rhombohedral yttrium oxyfluoride (R-3m), Co-for-Y substitution; r2SCAN meta-GGA; m_loc(Co), q = 0, PAW-sphere projection 2.99 μB; m_loc(Co), q = -1, PAW-sphere projection 2.67 μB; m_loc(Co), q = -2, PAW-sphere projection 1.97 μB; m_loc(Co), q = -3, PAW-sphere projection 1.48 μB